DFT results

formula & space group & method & isotropic aggregate V$_{S}$ [km/s] & Debye temperature from elastic wave velocities [K] \\
\hline
LaSnO2Br & Cm & MACE-MPA-0 (machine-learned potential) & 2.018 & 242.1 \\